Calculated properties

BLYP gives Ir2Co3 (001) (space group Immm, No. 71) (d_slab = 12.9 Å) (remark: doubtful: it includes the strain energy of another functional's geometry) a surface energy of 2.23 J/m2.
r2SCAN gives BVS4 (space group I-4, No. 82) an electron effective mass of 0.83 m_e.
PBEsol gives the (11-20) surface of GeSiCSn (space group P3m1) (3.7 Å film) an electron affinity of 4.09 eV.
r2SCAN gives MgFeF4 (space group Cmmm, No. 65) (remark: without LO-TO splitting) a highest zone-center phonon of 511 cm-1.
PBE gives Cd5SSe2Te2 (11-20) (space group R3m, No. 160) (d_slab = 8.9 Å) a calculated band gap of 1.31 eV.
revPBE predicts that Nb2WMo2 (100) (space group C2/m, No. 12) (d_slab = 13.0 Å) has a density of states within about 0.2 eV of the Fermi level of 0.656 states/eV per atom.
LDA predicts that GaAlN2 (11-20) (space group R-3m, No. 166) (d_slab = 7.3 Å) has an ionization potential of 4.78 eV.
Experimentally, TlInSe2 (I4/mcm) has a band gap of 1.22 eV (single crystal, 300 K, indirect). r2SCAN predicts that tetragonal TlInSe2 has a calculated band gap of 0.87 eV.